Calculated properties

We ran r2SCAN meta-GGA on brownmillerite Sr2In2O5 (space group Ima2) (+0.8% biaxial strain in the (100) plane) (remark: doubtful) and found that its hole mass (harmonic mean over directions) is 0.764 m_e.

We ran GGA-PBEsol on Gd3Si2 (space group No. 127) (remark: without LO-TO splitting) and found that its highest zone-center phonon is 354 cm⁻¹.